Computed values

| Crystal | Case | Functional | Remark | Result |
|---|---|---|---|---|
| gaseous Zr(SiH3)(OMe)3 | name: trimethoxo(silyl)zirconium | ωB97M-V//ωB97X-D3(BJ) | not checked against measurements | vertical ionization energy 8.50 eV; adiabatic ionization energy 7.77 eV; adiabatic electron affinity 0.11 eV; anion vertical detachment energy 1.05 eV |
| gaseous SiH3Br | name: bromosilane | r2SCAN-D4//ωB97X-D3(BJ) | this method's mean absolute error is over its lab check's limit | vertical ionization energy 10.64 eV |